DFT results

Crystal	Symmetry	System	Functional	Remark	Result
MgZn2-type Re2Y(10-11) surface	-	-	r2SCAN+rVV10	-	workfunction 3.2 eV
Ca2Zn6Ge3	P-62m	-	r²SCAN	-	mean atomic volume 19 A^3/atom
CeCu4Ga	Cmmm	-	r²SCAN	-	D_calc 8.19 g/cm^3; ΔE vs. competing phases 0 meV atom⁻¹; cohesive energy per atom 3.99 eV per atom; N(EF) 0.65 per eV per atom
Hf2Ta2C3Cl	R3m	no spin	r²SCAN	-	ΔHf -0.9 eV per atom
As2Mn2Ra	I4/mmm	-	r²SCAN	-	shear modulus 31 GPa; Young's modulus of elasticity 77 GPa
Ta4GaC3	P63/mmc	(10-10) surface	r²SCAN	-	surface energy γ 2.3 J m-2
zincblende magnesium selenide	F-43m	-	derived from r2SCAN+rVV10, and from the RPA on the lowest face (on RPBE's orbitals, with r2SCAN+rVV10's relaxation)	-	KIc (Griffith, RPA) 0.236 MPa √m
GaPt15Si24	P3m1	dilute Ga solute	r²SCAN	with the Ga on Si	solution energy E_sol of the solute -0.66 eV; enthalpy of solution of the dopant at saturation -0.28 eV; impurity relaxation volume Ω_rel 1.6 Å3; dopant–vacancy binding energy -0.19 eV
N6ScTi4	C2/m	-	r²SCAN	-	shear modulus 165 GPa; Young's modulus of elasticity 398 GPa
AsTeZr	Immm	-	r2SCAN+rVV10	-	surface energy of the most stable facet and termination 0.54 J m-2
La4Pb3	I-43d	(211) surface	PBEsol	-	surface energy γ 0.9 J m-2
HgMgSe4Zn2	I-42m	-	DD-r2SCANH with spin-orbit coupling	-	calculated Eg 2.3 eV
CCr2Si2Th	P4/mmm	-	r²SCAN	the magnetic order is undecided	magnetic moment 0.0 μ_B/atom
InY3	P6_3/mmc	-	PBEsol	-	magnetic moment 0.0 μ_B/atom
Al2C2TaTi3(10-10) surface	P3m1	-	r2SCAN+rVV10	-	surface energy γ 2.4 J m-2
AlInO3	P6_3/mmc	-	evGW0 from r2SCAN	-	smallest direct gap from eigenvalue self-consistent GW0 5.44 eV
BaSc2S4	Pnma	(111) surface	r²SCAN	-	surface energy γ 0.7 J m-2
InPd2Sm2	P4/mbm	-	r²SCAN	-	D_calc 9.12 g/cm^3; ΔE vs. competing phases -17 meV atom⁻¹; N(EF) 0.54 per eV per atom
Cu2Pd3Sr(21-30) surface	P6/mmm	-	r2SCAN+rVV10	-	surface energy γ 1.6 J m-2
O24PrSb7Zr6	P1	-	HSE06 with spin-orbit coupling where it matters, over all directions	without spin-orbit coupling	electron band mass 1.44 m0
AsBi17In6O36	P1	-	r2SCANh	-	calculated Eg 3.2 eV
Ti2Si	P-62m	-	r²SCAN	-	D_calc 4.38 g/cm^3; ΔE vs. competing phases 1 meV atom⁻¹; cohesive energy per atom 5.39 eV per atom; N(EF) 0.47 per eV per atom
Hg3Th(11-20) surface	P6_3/mmc	-	r²SCAN	-	surface energy γ 0.8 J m-2
thenardite-type cadmium orthosilicate	-	-	r²SCAN	-	calculated Eg 2.2 eV
Ag2HgSnTe4	I-42m	-	HSE06	-	mean atomic volume 34 A^3/atom
Lu3O7Sb	Cmcm	-	r²SCAN	-	D_calc 9.08 g/cm^3; ΔE vs. competing phases -27 meV atom⁻¹; cohesive energy per atom 6.42 eV per atom
Ba2Ca5Sr5	C2/m	-	r²SCAN	-	ΔHf 0.0 eV per atom
Ca3Ge4	P6_3/m	-	r²SCAN	-	shear modulus 36 GPa; Young's modulus of elasticity 88 GPa
AlZn	R-3m	-	r2SCAN+D4	-	mean atomic volume 15 A^3/atom
Bi8Ge5O20(CO4)	I-4	-	r2SCANh	-	ΔHf -1.5 eV per atom
MgPd	P4/mmm	no spin	r²SCAN	-	shear modulus 38.6 GPa; Young's modulus of elasticity 103 GPa
Nd2O4	C2/m	-	r²SCAN	-	ΔHf -3.1 eV per atom